Simulation summary

| Crystal | Symmetry | Case | Theory | Remark | Result |
|---|---|---|---|---|---|
| Pb2ScTaO6 | Pmm2 | Cl substituting for O (site 3 of 5), 16.7% Cl | DFT-PBEsol | doubtful: the moment doesn't fit the electron count, so bands are partly filled on this k-mesh | net spin moment of the cell 0.613 μB; largest spin moment on one atom 0.053 μB |
| Pd5Au(010) surface | C2/m, No. 12 | 12.4 Å film | r²SCAN+SOC | - | work function 4.7 eV |
| Ca3ZnPS2Cl | Immm, No. 71 | - | DFT-r2SCAN | - | energy of formation -1.7 eV per atom |
| ordered Hf0.5Ti0.5V4Si3 | C2, No. 5 | neutral Hf on the vanadium site, 32-atom cell, from the pure elements | PET-MAD-S 1.6 (machine-learned potential) | - | defect formation energy 0.1 eV |